DFT results

An O atom (in C3H9O4Si; bonded to O and Si) of the adsorbed product of the step O-SiMe2(OMe)* + O3 → O-SiMe(OMe)(OOOMe)* (earlier: SiMe2(OMe)2 binds at O-H and loses OMe as MeOH) on (101)-oriented α-cristobalite SiO$_{2}$ with a single-silanol surface concentration of 4.9 × 10¹⁴ cm⁻² (at a coverage of 0.61/nm²) was studied in PBEsol ΔSCF on r2SCAN+rVV10 geometries (remark: its lab check passed, but had no case like this; the product may have lower forms; less sure, as electrons probably drifted into a level that the hole pulls down), where its O 1s binding energy (referenced to the vacuum level of the adsorbate-free surface, calibrated to one measured line) equals 538.85 eV and its O 1s binding energy shift relative to the substrate peak equals 0.91 eV.
A surface O atom (bonded to 3 Al; 2.5 Å below the adsorbate-free surface's top heavy atom; one of 2 alike) beside reacted HfCl4 (split into Cl3Hf (on F) and Cl (on Al)) on fluorinated α-Al$_{2}$O$_{3}$(1-102), F(terminal) 8.2 nm⁻² and F(bridging) 8.2 nm⁻² (at a coverage of 0.82/nm²) was studied in HSE06 ΔSCF on r2SCAN+rVV10 geometries (remark: its lab check passed, but had no case like this; the surface is metastable, as it has a lower form; other products may be lower), where its O 1s binding energy (referenced to the vacuum level of the adsorbate-free surface, calibrated to one measured line) equals 540.41 eV and its O 1s binding energy shift relative to the substrate peak equals -0.79 eV.
Within PBEsol ΔSCF on r2SCAN+rVV10 geometries, a surface O atom (bonded to 2 Hf, and to Mo of the adsorbate; 0.1 Å above the adsorbate-free surface's top heavy atom) beside intact adsorbed MoOCl4 on bare m-HfO$_{2}$(-111) surface (at a coverage of 0.76/nm²) (remark: its lab check passed, but had no case like this) is found to have an O 1s binding energy (referenced to the vacuum level of the adsorbate-free surface, calibrated to one measured line) of 536.33 eV and an O 1s binding energy shift relative to the substrate peak of 0.68 eV.
An O atom (bonded to Ru; one of 2 alike) of intact adsorbed RuO4 on clean anatase TiO$_{2}$(101) (at a coverage of 0.86/nm²) was studied in HSE06 ΔSCF on r2SCAN+rVV10 geometries (remark: its lab check passed, but had no case like this; less sure, as electrons probably drifted into a level that the hole pulls down), where its O 1s binding energy (referenced to the vacuum level of the adsorbate-free surface, calibrated to one measured line) equals 538.22 eV and its O 1s binding energy shift relative to the substrate peak equals 2.58 eV.
Within HSE06 ΔSCF on r2SCAN+rVV10 geometries, an O atom (bonded to C, and to 3 La of the surface) of intact adsorbed Mo(CO)6 on clean (0001) surface of hexagonal La$_{2}$O$_{3}$ (at a coverage of 0.83/nm²) (remark: its lab check passed, but had no case like this; a bond of the surface opens; a little less sure, as it converged slowly) is found to have an O 1s binding energy (referenced to the vacuum level of the adsorbate-free surface, calibrated to one measured line) of 535.61 eV.
Within RPBE ΔSCF on r2SCAN+rVV10 geometries, an O atom (bonded to 3 Co of the surface; one of 2 alike) of the adsorbed product of the step O2 → O* + O* (O2 dissociates at its O-O bond) on uncovered (0001) face of cobalt (at a coverage of 1.19/nm²) (remark: the product may have lower forms) is found to have an O 1s core-level binding energy (CLBE, Fermi-level reference, aligned to one measured peak) of 529.38 eV.
An O atom (bonded to 2 Si of the surface; one of 2 alike) of reacted RuO4 (split into HORu (with H from the slab, on C) and 3 × O (on Si)) on Si(111) surface with each topmost Si atom capped by one CH$_{3}$ (at a coverage of 0.87/nm²) was studied in r2SCAN ΔSCF on r2SCAN+rVV10 geometries (remark: its lab check passed, but had no case like this; other products may be lower), where its O 1s binding energy (referenced to the vacuum level of the adsorbate-free surface, calibrated to one measured line) equals 534.96 eV.
A surface O atom (bonded to Zn, and to C of the adsorbate; accepting an H bond from O; 0.6 Å above the adsorbate-free surface's top heavy atom) beside intact adsorbed acetylacetone (enol) on hydroxyl-terminated wurtzite ZnO(0001) with bridging OH at a surface density of 5.6 nm⁻² (at a coverage of 0.92/nm²) was studied in PBEsol ΔSCF on r2SCAN+rVV10 geometries (remark: the slab has an unscreened polarization field; the slab's own field lowers the top's lines by roughly 0.2 eV against the substrate's; at best metastable, as a reacted form is lower; a bond of the surface opens), where its O 1s binding energy (referenced to the vacuum level of the adsorbate-free surface, calibrated to one measured line) equals 534.29 eV and its O 1s binding energy shift relative to the substrate peak equals 0.77 eV.
Within HSE06 ΔSCF on r2SCAN+rVV10 geometries, a surface O atom (bonded to Zr, and to Zr of the adsorbate; 0.6 Å above the adsorbate-free surface's top heavy atom) beside the adsorbed product of the step (O)2Zr(NEtMe)2* + H2O → (O)2Zr(NEtMe)(OH)* + HNEtMe (earlier: Zr(NEtMe)4 binds at O-H and loses NEtMe as HNEtMe, then the grafted group loses NEtMe as HNEtMe to another O-H) on OH-terminated m-ZrO$_{2}$(-111) (4.5 bridging OH nm⁻²) (at a coverage of 0.75/nm²) (remark: its lab check passed, but had no case like this; the product may have lower forms) is found to have an O 1s binding energy (referenced to the vacuum level of the adsorbate-free surface, calibrated to one measured line) of 533.71 eV and an O 1s binding energy shift relative to the substrate peak of -0.92 eV.
An O atom (bonded to 3 Al of the surface) of reacted CO2 (split into O (on Al) and CO (on Al)) on uncovered (111) face of aluminum (at a coverage of 0.91/nm²) was studied in r2SCAN ΔSCF on r2SCAN+rVV10 geometries (remark: its lab check passed, but had no case like this; other products may be lower), where its O 1s core-level binding energy (CLBE, Fermi-level reference, aligned to one measured peak) equals 530.89 eV.
Within PBEsol ΔSCF on r2SCAN+rVV10 geometries, a surface O atom (bonded to H and Ga, and to Al of the adsorbate; level with the adsorbate-free surface's top heavy atom) beside the adsorbed product of the step O-H* + AlMe3 → O-AlMe2* + CH4 on (OH + H)/GaAs(110) (one Ga-OH bond per top Ga, one As-H bond per top As) (at a coverage of 0.74/nm²) (remark: its lab check passed, but had no case like this; the surface is metastable, as it has a lower form; the product may have lower forms) is found to have an O 1s binding energy (referenced to the vacuum level of the adsorbate-free surface, calibrated to one measured line) of 537.02 eV.
Within r2SCAN ΔSCF on r2SCAN+rVV10 geometries, an O atom (bonded to H and C, and to Si of the surface) of intact adsorbed iPrOH on pristine Si$_{0.5}$Ge$_{0.5}$(100) with buckled dimers in a p(2×2) arrangement (at a coverage of 0.82/nm²) (remark: one random arrangement of the alloy) is found to have an O 1s binding energy (referenced to the vacuum level of the adsorbate-free surface, calibrated to one measured line) of 539.33 eV.
Within HSE06 ΔSCF on r2SCAN+rVV10 geometries, an O atom (bonded to C, and to Ga of the surface) of intact adsorbed Mo(CO)6 on bare GaN(10-10) (coverage 1.01 per nm²) (remark: its lab check passed, but had no case like this) is found to have an O 1s binding energy (referenced to the vacuum level of the adsorbate-free surface, calibrated to one measured line) of 536.82 eV.
A surface O atom (bonded to 3 Mo, and to Hf of the adsorbate; 0.3 Å above the adsorbate-free surface's top heavy atom) beside reacted Hf(MeCp)2Me(OMe) (split into C13H17HfO (on Mo and O) and CH3 (on Mo)) on Mo(110)-(2×1) with 0.5 ML of O in threefold hollow sites (at a coverage of 0.55/nm²) was studied in r2SCAN ΔSCF on r2SCAN+rVV10 geometries (remark: its lab check passed, but had no case like this; other products may be lower), where its O 1s core-level binding energy (CLBE, Fermi-level reference, aligned to one measured peak) equals 530.79 eV.
A surface O atom (bonded to Ir, and to Mo of the adsorbate; 0.8 Å above the adsorbate-free surface's top heavy atom) beside intact adsorbed MoCl5 on Ir(111), with a quarter layer of O in fcc hollows (2×2) (coverage 0.98 per nm²) was studied in PBEsol ΔSCF on r2SCAN+rVV10 geometries (remark: its lab check passed, but had no case like this; may be in another magnetic state; at best metastable, as a reacted form is lower; a bond of the surface opens), where its O 1s core-level binding energy (CLBE, Fermi-level reference, aligned to one measured peak) equals 530.58 eV.